{"compound": "CH3Br* → CH3* + Br* on the Mo/Si-terminated (110) surface of tetragonal MoSi2", "method": "rev-vdW-DF2", "C–Br distance in the transition state, breaking bond [angstrom]": 2.62, "magnitude of the imaginary vibrational wavenumber at the saddle point, slab kept rigid [cm^-1]": 284, "net charge on the adsorbate at the saddle point (Bader partitioning) [e]": -0.40, "zero-point energy correction to the forward activation energy [eV]": -0.11}